bare β-Si<sub>3</sub>N<sub>4</sub> (0001) surface, surface N atom (bonded to 2 Si, and to C of the adsorbate; 0.2 Å below the adsorbate-free surface's top heavy atom) beside reacted acetic acid (split into C2H3O (on N and Si) and OH (on Si)), coverage 0.67 per nm²; r2SCAN+rVV10 (remark: the surface is metastable, as it has a lower form; other products may be lower); nitrogen–silicon bond length 1.81 Å; interatomic distance of the N-C bond (substrate to adsorbate) 1.33 Å